Computed values

Within r²SCAN, monoclinic Sr2Ca2Pd3 [C2/m, #12] is found to have a density of electronic states at ε_F of 0.38 per eV per atom. Within r²SCAN+rVV10, tetragonal Ba8Bi5S [I-4, #82] is found to have a density of electronic states at ε_F of 0.62 per eV per atom. rhombohedral Sc2Pd4InSn [R-3m, #166] was studied in r²SCAN, where its density of electronic states at ε_F equals 0.47 per eV per atom. Within r²SCAN+rVV10, monoclinic NaCeCuCl6 [C2/c, #15] is found to have a density of electronic states at ε_F of 1.02 per eV per atom.